Computed values

Crystal; Functional; Remark; Result
Fm-3m BaTe(100) on Fd-3m Si(110), fit 2; r²SCAN+rVV10; -; "interface separation energy 0.636 J/m²; d_min (film–substrate) 2.73 angstrom; interface dipole -2.13 eV"
Ti2N(210)/Mg(10-10) junction; r²SCAN+rVV10; -; "interface separation energy 2.40 J/m²; d_min (film–substrate) 2.16 angstrom; contact potential 0.476 eV"
P21/c TlAsS2(001) on P-4m2 AlInAs2(001) [zincblende (100)]; r²SCAN+rVV10; -; "interface separation energy 0.486 J/m²; d_min (film–substrate) 2.63 angstrom; interface dipole -0.638 eV"
Fm-3m CeO2(110) on Pnma GeSe(001); r²SCAN+rVV10; -; "interface separation energy 0.701 J/m²; d_min (film–substrate) 1.74 angstrom; interface dipole -0.172 eV"
Cu(001)/Ga-terminated Ti2GaC(0001) (211 MAX structure) stack; r²SCAN+rVV10; -; "work of interfacial separation per unit area 3.23 J/m²; work of adhesion Wad (at most 2γ_metal) 3.23 J/m²; Young contact angle θY 53.2 degrees; interface spacing 1.87 angstrom"
BaMg2As2(0001)/rhombohedral BaTiO3(11-20) junction; r²SCAN+rVV10; -; "interface separation energy 0.970 J/m²; d_min (film–substrate) 1.95 angstrom; interface dipole 0.658 eV"
fcc Co(111)/NdZn(111) junction; r²SCAN+rVV10; -; "interface separation energy 3.01 J/m²; d_min (film–substrate) 2.48 angstrom; contact potential 1.23 eV"
F-43m CdSe(110) on Fm-3m HfO2(110); r²SCAN+rVV10; -; "interface separation energy 0.770 J/m²; d_min (film–substrate) 2.22 angstrom; interface dipole 1.49 eV"
Fm-3m Co(110) on R-3m SrZrN2(10-14), fit 2; r²SCAN+rVV10; this method failed a lab check: work of separation; interface separation energy 2.73 J/m²
Bi2Ir2O7(111)/Cu(111) junction; r²SCAN+rVV10; -; "interface separation energy 2.00 J/m²; d_min (film–substrate) 2.04 angstrom; contact potential -0.975 eV"
TaP(101)/NbP(101) junction, fit 4; r²SCAN+rVV10; -; "interface separation energy 4.22 J/m²; d_min (film–substrate) 2.40 angstrom; contact potential 0.209 eV"
ZnAl2Te4(100)/MoSe2(0001) junction; r²SCAN+rVV10; -; "interface separation energy 0.155 J/m²; d_min (film–substrate) 3.62 angstrom; interface dipole -0.0900 eV"
Fd-3m YPt2(110) on I-42d AgAlTe2(110); r²SCAN+rVV10; this method failed a lab check: work of separation; interface separation energy 1.61 J/m²
TaB2(10-12)/CuPN2(101) junction; r²SCAN+rVV10; this method failed a lab check: work of separation; interface separation energy 3.53 J/m²
VIr3(110)/MgSe2(110) junction; r²SCAN+rVV10; this method failed a lab check: work of separation; interface separation energy 2.83 J/m²
Hf3Ge2(110)/GeS(001) junction; r²SCAN+rVV10; this method failed a lab check: work of separation; interface separation energy 2.45 J/m²